Computed values

| Compound | Space group | Case | Theory | Remark | Result |
|---|---|---|---|---|---|
| Al3AgTi2 | P3m1 | - | r2SCAN+SOC | - | density of states within about 0.4 eV of the Fermi level 0.633 states/eV per atom |
| AgAu5 | P-6m2 | point defect Zn_Ag, 1 in 4 | DFT-r2SCAN | - | density of states within about 0.4 eV of the Fermi level 0.291 states/eV per atom |
| Ta2CS2 | C2/m | - | DFT-r2SCAN | - | density of states within about 0.4 eV of the Fermi level 0.241 states/eV per atom |
| Ru2SrGeAs | I4mm | point defect Cu_Ru, 1 in 10 | HISS | - | density of states within about 0.4 eV of the Fermi level 0.246 states/eV per atom |
| Ga2CuPd3 | C2/c | - | DFT-HSE06 | - | density of states within about 0.4 eV of the Fermi level 0.215 states/eV per atom |
| HfSi (hafnium monosilicide) | Fm-3m | - | MS2 | - | density of states within about 0.4 eV of the Fermi level 0.275 states/eV per atom |
| cubic FeBaO3 | Pm-3m | point defect Lu_Ba, 1 in 8 | DFT-PBEsol | - | density of states within about 0.4 eV of the Fermi level 0.267 states/eV per atom; net spin moment of the cell 28.14 μB; largest spin moment on one atom 2.811 μB |
| Ti2Te3 | R-3 | - | DFT (LDA) | - | density of states within about 0.4 eV of the Fermi level 0.828 states/eV per atom |
| MoNbN2 | Pmma | neutral point defect V_Nb, 32-atom cell | DFT-HSE06 | - | density of states within about 0.4 eV of the Fermi level 0.329 states/eV per atom |
| Fe2MnGe3 | Cmmm | point defect In_Ge (site 2 of 2), 1 in 18 | DFT-PBEsol | - | density of states within about 0.4 eV of the Fermi level 0.636 states/eV per atom; spin polarisation near the Fermi level -42.47 %; net spin moment of the cell 28.21 μB; largest spin moment on one atom 1.981 μB |
| NiCo7SiGe3 | Pm | - | DFT-r2SCAN | - | density of states within about 0.4 eV of the Fermi level 0.652 states/eV per atom; spin polarisation near the Fermi level -38.75 %; largest spin moment on one atom 1.234 μB |
| Ag6YMg | C2/m | point defect Lu_Y, 1 in 4 | rev-vdW-DF2 | - | density of states within about 0.4 eV of the Fermi level 0.377 states/eV per atom |
| TiPt2SSe5 | P3m1 | neutral Pt vacancy (next to 6 Se), 36-atom cell | optPBE-vdW | - | density of states within about 0.4 eV of the Fermi level 0.317 states/eV per atom |
| Al2RhRu | Fm-3m | neutral point defect Al_Rh, 32-atom cell | r2SCAN-L | doubtful | density of states within about 0.4 eV of the Fermi level 0.242 states/eV per atom |
| ZrLa6O12 | R-3 | - | r2SCAN+rVV10 | - | density of states within about 0.4 eV of the Fermi level 1.023 states/eV per atom |
| Ag3HfS4 | P-43m | - | AM05 | - | density of states within about 0.4 eV of the Fermi level 0.699 states/eV per atom |